Simulation summary

Within HSE06 on r2SCAN geometries, an O atom (bonded to 3 Ga and 1 Zn; 2.67 Å from the defect) at interstitial H (charge +1; as a hydroxyl; nearest metals Ga at 2.5 Å, In at 2.6 Å, Zn at 2.7 Å, Ga at 2.9 Å and Ga at 3.3 Å) in amorphous oxide with a metal composition of In:Ga:Zn = 1:3:2 (remark: such values missed their lab check; a learned potential made the glass) is found to have a ¹⁷O quadrupole coupling constant (C_Q) of -2.51 MHz.
Within LAK on r2SCAN geometries, an O atom (bonded to 1 In, 1 Ga and 1 Zn at 1.83 to 2.11 Å) in amorphous oxide with a metal composition of In:Ga:Zn = 1:1:4 (defect-free, quenched sample 3) (remark: such values missed their lab check; a learned potential made the glass) is found to have a ¹⁷O quadrupole coupling constant (C_Q) of 4.42 MHz.
An O atom (bonded to 3 In; 3.07 Å from the defect) (the higher in coupling of 2 such) at interstitial H (charge -1; as H on metal; nearest metals In at 1.9 Å, In at 2.0 Å, Ga at 3.0 Å, In at 3.1 Å and In at 3.4 Å) in In-Ga-O in the amorphous phase (In:Ga at. ratio 3:1) was studied in r2SCAN (remark: such values missed their lab check; a learned potential made the glass; usually not the lowest form at this charge; includes a lasting rearrangement of the glass), where its ¹⁷O quadrupole coupling constant (C_Q) equals 5.46 MHz and its quadrupolar asymmetry parameter ηQ equals 0.15.
An O atom (bonded to 2 Ga and 1 Zn; 3.25 Å from the defect) at an O vacancy (charge 0; the missing O was bonded to 1 Ga and 3 Zn; nearest metals Ga at 1.6 Å, Zn at 1.8 Å, Zn at 2.5 Å, Zn at 2.7 Å and Ga at 3.6 Å) in Ga-Zn-O in the amorphous phase (Ga:Zn at. ratio 1:1) was studied in r2SCAN (remark: such values missed their lab check; a learned potential made the glass; the sign means little, as η is near 1), where its ¹⁷O quadrupole coupling constant (C_Q) equals -4.55 MHz and its quadrupolar asymmetry parameter ηQ equals 0.93.
An O atom (bonded to 2 In and 1 Zn; 3.36 Å from the defect) at an O vacancy holding one H (charge -1; as H on metal; the missing O was bonded to 3 In; nearest metals In at 2.1 Å, In at 2.1 Å, In at 3.1 Å, In at 3.6 Å and Ga at 3.7 Å) in amorphous oxide with a metal composition of In:Ga:Zn = 10:1:1 was studied in HSE06 on r2SCAN geometries (remark: such values missed their lab check; a learned potential made the glass; it may ionize in a larger cell; metals trap two of the electrons, and in HSE06 such forms are almost never as stable as charge +1; includes a lasting rearrangement of the glass), where its ¹⁷O quadrupole coupling constant (C_Q) equals 4.97 MHz.
An O atom (bonded to 3 In and 2 Zn; to 1 In and 2 Zn without the defect; 3.71 Å from the defect) at interstitial H (charge +1; as a hydroxyl; nearest metals Ga at 2.4 Å, Zn at 2.5 Å, Zn at 2.6 Å, In at 2.9 Å and Zn at 2.9 Å) in amorphous InGaZnO4 generated with a cooling rate of 270 K/ps was studied in LAK on r2SCAN geometries (remark: such values missed their lab check; a learned potential made the glass; includes a lasting rearrangement of the glass), where its ¹⁷O quadrupole coupling constant (C_Q) equals -2.13 MHz.
Within r2SCAN with semicore states, an O atom (bonded to 3 In at 2.03 to 2.13 Å) in In-Zn-O in the amorphous phase (In:Zn at. ratio 2:1) (defect-free, quenched sample 1) (remark: such values missed their lab check; a learned potential made the glass) is found to have a ¹⁷O quadrupole coupling constant (C_Q) of 3.75 MHz.
An O atom (bonded to 2 Ga and 1 Zn; 2.79 Å from the defect) at an O vacancy holding two H (charge 0; as two H on metals; the missing O was bonded to 3 Ga; nearest metals Ga at 1.6 Å, Ga at 2.2 Å, Ga at 3.1 Å, Zn at 3.2 Å and Ga at 3.3 Å) in Ga-Zn-O in the amorphous phase (Ga:Zn at. ratio 2:1) was studied in LAK on r2SCAN geometries (remark: such values missed their lab check; a learned potential made the glass), where its ¹⁷O quadrupole coupling constant (C_Q) equals 4.54 MHz.
An O atom (bonded to 1 In and 2 Ga; 3.10 Å from the defect) at an O vacancy holding two H (charge 0; as two H on metals; the missing O was bonded to 3 In and 1 Ga; nearest metals Ga at 1.8 Å, In at 2.3 Å, In at 2.7 Å, In at 2.7 Å and In at 3.4 Å) in amorphous oxide with a metal composition of In:Ga:Zn = 3:1:1 was studied in HSE06 on r2SCAN geometries (remark: such values missed their lab check; a learned potential made the glass), where its ¹⁷O quadrupole coupling constant (C_Q) equals 5.13 MHz.
An O atom (bonded to 1 In and 3 Zn; 2.95 Å from the defect) at interstitial H (charge +1; as a hydroxyl; nearest metals Zn at 2.6 Å, In at 2.8 Å, Zn at 2.8 Å, In at 2.9 Å and Ga at 3.0 Å) in amorphous oxide with a metal composition of In:Ga:Zn = 5:1:3 was studied in HSE06 on r2SCAN geometries (remark: such values missed their lab check; a learned potential made the glass; includes a lasting rearrangement of the glass), where its ¹⁷O quadrupole coupling constant (C_Q) equals 1.89 MHz.
Within r2SCAN, an O atom (bonded to 2 In and 1 Ga; 3.94 Å from the defect) at interstitial H (charge +1; as a hydroxyl; nearest metals Ga at 2.4 Å, In at 2.5 Å, Ga at 2.6 Å, In at 2.7 Å and Ga at 2.8 Å) in In-Ga-O in the amorphous phase (In:Ga at. ratio 1:2) (remark: such values missed their lab check; a learned potential made the glass) is found to have a ¹⁷O quadrupole coupling constant (C_Q) of 5.57 MHz and a quadrupolar asymmetry parameter ηQ of 0.84.
An O atom (bonded to 4 In at 2.08 to 2.28 Å) in amorphous In-Zn oxide (In:Zn = 1:1) (defect-free, quenched sample 3) was studied in r2SCAN (remark: such values missed their lab check; a learned potential made the glass), where its ¹⁷O quadrupole coupling constant (C_Q) equals 2.34 MHz and its quadrupolar asymmetry parameter ηQ equals 0.62.
Within HSE06 on r2SCAN geometries, an O atom (bonded to 1 Ga and 3 Zn; 2.67 Å from the defect) at an O vacancy holding one H (charge +1; as H on metal; the missing O was bonded to 1 Ga and 2 Zn; nearest metals Ga at 1.9 Å, Zn at 2.0 Å, Zn at 2.6 Å, Zn at 2.8 Å and Zn at 2.9 Å) in amorphous Ga-Zn oxide (Ga:Zn = 1:5) (remark: such values missed their lab check; a learned potential made the glass; includes a lasting rearrangement of the glass) is found to have a ¹⁷O quadrupole coupling constant (C_Q) of 2.63 MHz.
An O atom (bonded to 3 In at 2.04 to 2.11 Å) in amorphous In-Ga-Zn oxide (In:Ga:Zn = 2:1:2) (defect-free, quenched sample 4) was studied in r2SCAN with semicore states (remark: such values missed their lab check; a learned potential made the glass), where its ¹⁷O quadrupole coupling constant (C_Q) equals 3.60 MHz.
Within LAK on r2SCAN geometries, an O atom (bonded to 1 Ga and 2 Zn; 1.95 Å from the defect) at interstitial H (charge +1; as a hydroxyl; nearest metals Zn at 2.2 Å, Zn at 2.5 Å, Zn at 2.5 Å, In at 2.7 Å and Zn at 3.1 Å) in amorphous oxide with a metal composition of In:Ga:Zn = 1:1:2 (remark: such values missed their lab check; a learned potential made the glass) is found to have a ¹⁷O quadrupole coupling constant (C_Q) of 3.74 MHz.
Within r2SCAN, an O atom (bonded to 3 Ga; 2.55 Å from the defect) at interstitial H (charge -1; as H on metal; nearest metals Ga at 1.6 Å, Ga at 1.7 Å, Ga at 2.5 Å, Ga at 2.6 Å and Ga at 3.2 Å) in non-crystalline Ga2O3 (remark: such values missed their lab check; a learned potential made the glass; usually not the lowest form at this charge) is found to have a ¹⁷O quadrupole coupling constant (C_Q) of 6.34 MHz and a quadrupolar asymmetry parameter ηQ of 0.23.
Within LAK on r2SCAN geometries, an O atom (bonded to 4 In; to 3 In without the defect; 3.08 Å from the defect) at an O vacancy (charge 0; the missing O was bonded to 4 In; nearest metals In at 1.6 Å, In at 1.8 Å, In at 2.2 Å, In at 2.5 Å and In at 3.6 Å) in non-crystalline In2O3 (remark: such values missed their lab check; a learned potential made the glass) is found to have a ¹⁷O quadrupole coupling constant (C_Q) of 2.80 MHz.
Within LAK on r2SCAN geometries, an O atom (bonded to 1 In, 1 Ga and 1 Zn; 3.19 Å from the defect) at an O vacancy holding one H (charge -1; as H on metal; the missing O was bonded to 3 In; nearest metals In at 1.7 Å, In at 2.1 Å, In at 2.3 Å, Ga at 3.0 Å and Zn at 3.1 Å) in amorphous In-Ga-Zn oxide (In:Ga:Zn = 4:2:3) (remark: such values missed their lab check; a learned potential made the glass; it may ionize in a larger cell; metals trap two of the electrons, and in HSE06 such forms are almost never as stable as charge +1; the sign means little, as η is near 1) is found to have a ¹⁷O quadrupole coupling constant (C_Q) of 4.39 MHz.
An O atom (bonded to 2 In and 2 Zn at 1.96 to 2.19 Å) in In-Zn-O in the amorphous phase (In:Zn at. ratio 1:3) (defect-free, quenched sample 3) was studied in LAK on r2SCAN geometries (remark: such values missed their lab check; a learned potential made the glass), where its ¹⁷O quadrupole coupling constant (C_Q) equals -1.79 MHz.
An O atom (bonded to 1 In, 1 Ga and 1 Zn; 2.76 Å from the defect) at an O vacancy holding one H (charge +1; as H on metal; the missing O was bonded to 1 In, 1 Ga and 2 Zn; nearest metals Ga at 1.9 Å, Zn at 2.0 Å, Zn at 2.4 Å, In at 2.8 Å and Zn at 3.6 Å) in amorphous oxide with a metal composition of In:Ga:Zn = 1:3:6 was studied in r2SCAN (remark: such values missed their lab check; a learned potential made the glass), where its ¹⁷O quadrupole coupling constant (C_Q) equals 4.35 MHz and its quadrupolar asymmetry parameter ηQ equals 0.49.
An O atom (bonded to 1 In, 2 Ga and 1 Zn at 1.82 to 2.31 Å) in amorphous In-Ga-Zn oxide (In:Ga:Zn = 2:2:1) (defect-free, quenched sample 6) was studied in r2SCAN with semicore states (remark: such values missed their lab check; a learned potential made the glass; the sign means little, as η is near 1), where its ¹⁷O quadrupole coupling constant (C_Q) equals 2.42 MHz.
Within r2SCAN, an O atom (bonded to 2 In and 1 Ga; 2.83 Å from the defect) at an O vacancy (charge 0; the missing O was bonded to 1 In and 2 Ga; nearest metals Ga at 1.5 Å, Ga at 1.6 Å, In at 2.3 Å, In at 3.5 Å and Ga at 3.6 Å) in In-Ga-O in the amorphous phase (In:Ga at. ratio 1:1) (remark: such values missed their lab check; a learned potential made the glass; includes a lasting rearrangement of the glass) is found to have a ¹⁷O quadrupole coupling constant (C_Q) of 5.86 MHz and a quadrupolar asymmetry parameter ηQ of 0.36.
An O atom (bonded to 3 In and 1 Ga; 3.05 Å from the defect) at an O vacancy (charge +2; the missing O was bonded to 3 In and 1 Ga; nearest metals Ga at 2.1 Å, In at 2.2 Å, In at 2.6 Å, In at 2.6 Å and Ga at 3.3 Å) in In-Ga-O in the amorphous phase (In:Ga at. ratio 2:1) was studied in r2SCAN (remark: such values missed their lab check; a learned potential made the glass), where its ¹⁷O quadrupole coupling constant (C_Q) equals 4.10 MHz and its quadrupolar asymmetry parameter ηQ equals 0.28.
Within HSE06 on r2SCAN geometries, an O atom (bonded to 2 In, 1 Ga and 1 Zn; 3.12 Å from the defect) at interstitial H (charge +1; as a hydroxyl; nearest metals Ga at 2.4 Å, In at 2.6 Å, In at 2.7 Å, In at 2.8 Å and In at 3.1 Å) in amorphous In-Ga-Zn oxide (In:Ga:Zn = 2:1:3) (remark: such values missed their lab check; a learned potential made the glass) is found to have a ¹⁷O quadrupole coupling constant (C_Q) of -3.18 MHz.